Simulation summary

Compound; Symmetry; Case; Theory; Result; measured
tetragonal YPt5Al2; I4/mmm, no. 139; -; r²SCAN; volume 15.8 Å³ per atom; -
ZrSeS2; P21/m; -; r2SCAN+rVV10; lattice thermal conductivity in its best direction at 300 K by the Boltzmann equation in r2SCAN 22.77 W/(m K); -
bcc cobalt (321) surface; -; -; r²SCAN; work function 4.55 eV; Co (P63/mmc): work function = 4.97 eV (measured in UHV)
ZnIn2SnP4; I-42m; (110) surface; r²SCAN; surface energy 0.76 J/m²; -